## Ni$_{3}$Cu$_{7}$ (C2/m), (010) slab, 7.1 Å thick layer
r2SCAN results
electron work function: 4.73 eV

## Sc$_{5}$Fe (C2/m), (100) slab, 20.4 Å thick layer
r2SCAN results
electron work function: 3.10 eV